r2SCAN+rVV10 gives MgCd₂Se₃ (Imm2) an isochoric specific heat at 298 K of 0.292 J/(g K). r2SCAN+U gives Ba₂SrFe₂O₆ (I4/mmm) (at a temperature of 600 K) a frequency below which heat is carried in 100 nm grains (50%) of 70 cm-1 and a frequency below which heat is carried in 100 nm grains (90%) of 336 cm-1. r2SCAN gives Na₂PtC₂ (P-3m1) (at a temperature of 300 K) a median free path (heat carriers) of 42 nm, a median speed (heat carriers) of 5.7 km/s and a median lifetime (heat carriers) of 5.7 ps. r2SCAN gives rhombohedral Al4C3 (R-3m) (at 300 K) a lattice thermal conductivity (a) of 29 W/(m K), a lattice thermal conductivity (b) of 29 W/(m K) and a lattice thermal conductivity (c) of 28 W/(m K).